Calculated properties

- amorphous Si90La10 oxide: r2SCAN+rVV10 (remark: a learned potential made the glass; the cells have voids; this method failed its lab check; its conductivities tend to be low) Allen-Feldman thermal conductivity at 300 K 0.850 W/(m·K), 300 K thermal diffusivity 0.496 mm²/s
- 31.2Nb2O5·61.1HfO2·7.6Ta2O5 glass: r2SCAN+rVV10 (remark: a learned potential made the glass; this method failed its lab check; its conductivities tend to be low) Allen-Feldman thermal conductivity at 300 K 0.759 W/(m·K), 300 K thermal diffusivity 0.321 mm²/s
- Ge38As7Se55 glass: r2SCAN+rVV10 (remark: a learned potential made the glass; this method failed its lab check; its conductivities tend to be low) Allen-Feldman thermal conductivity at 300 K 0.181 W/(m·K), 300 K thermal diffusivity 0.129 mm²/s
- Ge17Sb27Te50Se6 glass: r2SCAN+rVV10 (remark: a learned potential made the glass; this method failed its lab check; its conductivities tend to be low) Allen-Feldman thermal conductivity at 300 K 0.146 W/(m·K), 300 K thermal diffusivity 0.122 mm²/s
- amorphous Si43C36H21 at 2.448 g/cm³: r2SCAN+rVV10 (remark: a learned potential made the glass; this method failed its lab check; its conductivities tend to be low) Allen-Feldman thermal conductivity at 300 K 0.998 W/(m·K), 300 K thermal diffusivity 0.506 mm²/s
- Si9C85N6 glass (ρ = 3.176 g/cm³): r2SCAN+rVV10 (remark: a learned potential made the glass; the glass is under strong stress; this method failed its lab check; its conductivities tend to be low) Allen-Feldman thermal conductivity at 300 K 1.82 W/(m·K), 300 K thermal diffusivity 0.854 mm²/s
- As39Se61 glass: r2SCAN+rVV10 (remark: a learned potential made the glass; this method failed its lab check; its conductivities tend to be low) Allen-Feldman thermal conductivity at 300 K 0.147 W/(m·K), 300 K thermal diffusivity 0.109 mm²/s
- amorphous Zr54Hf38Lu8 oxide: r2SCAN+rVV10 (remark: a learned potential made the glass; this method failed its lab check; its conductivities tend to be low) Allen-Feldman thermal conductivity at 300 K 0.926 W/(m·K), 300 K thermal diffusivity 0.363 mm²/s
- 78.6In2O3·21.4SnO2 glass: r2SCAN+rVV10 (remark: a learned potential made the glass; this method failed its lab check; its conductivities tend to be low) Allen-Feldman thermal conductivity at 300 K 0.785 W/(m·K), 300 K thermal diffusivity 0.320 mm²/s
- Si0.64Mg0.27Ca0.09O1.133N0.338 glass: r2SCAN+rVV10 (remark: a learned potential made the glass; this method failed its lab check; its conductivities tend to be low) Allen-Feldman thermal conductivity at 300 K 1.04 W/(m·K), 300 K thermal diffusivity 0.492 mm²/s
- 81.8La2O3·18.2ZrO2 glass: r2SCAN+rVV10 (remark: a learned potential made the glass; this method failed its lab check; its conductivities tend to be low) Allen-Feldman thermal conductivity at 300 K 0.702 W/(m·K), 300 K thermal diffusivity 0.339 mm²/s
- As18Se43S39 glass: r2SCAN+rVV10 (remark: a learned potential made the glass; this method failed its lab check; its conductivities tend to be low) Allen-Feldman thermal conductivity at 300 K 0.137 W/(m·K), 300 K thermal diffusivity 0.103 mm²/s
- 57SiO2·26.6Al2O3·16.5HfO2 glass: r2SCAN+rVV10 (remark: a learned potential made the glass; this method failed its lab check; its conductivities tend to be low) Allen-Feldman thermal conductivity at 300 K 0.854 W/(m·K), 300 K thermal diffusivity 0.415 mm²/s
- amorphous Ta34Zr30Y20Sc16 oxide: r2SCAN+rVV10 (remark: a learned potential made the glass; this method failed its lab check; its conductivities tend to be low) Allen-Feldman thermal conductivity at 300 K 0.859 W/(m·K), 300 K thermal diffusivity 0.356 mm²/s
- amorphous Hf51Al49 oxynitride with 14% N: r2SCAN+rVV10 (remark: a learned potential made the glass; this method failed its lab check; its conductivities tend to be low) Allen-Feldman thermal conductivity at 300 K 0.890 W/(m·K), 300 K thermal diffusivity 0.352 mm²/s
- Si31N43H26 glass (ρ = 2.112 g/cm³): r2SCAN+rVV10 (remark: a learned potential made the glass; this method failed its lab check; its conductivities tend to be low) Allen-Feldman thermal conductivity at 300 K 0.800 W/(m·K), 300 K thermal diffusivity 0.457 mm²/s